Simulation summary

Formula	Space group	Case	Method	¹⁷O A_iso [MHz]	Electron–nuclear dipolar coupling constant T for ¹⁷O (A∥ = A_iso + 2T) [MHz]	¹⁷O quadrupole coupling constant [MHz]	net unpaired spin inside the atomic Voronoi polyhedron [electrons]
quartz (silica)	P3₂21	tin–vacancy complex (Sn_Si–Va_O), charge -1, spin 1/2, about C1 symmetry, nucleus: O with 1 Si at 1.57 Å and 1 Sn at 2.04 Å, 2.04 Å from the atom with the most spin	PBEsol on HSE06 geometries	-115	-14.0	-3.96	0.104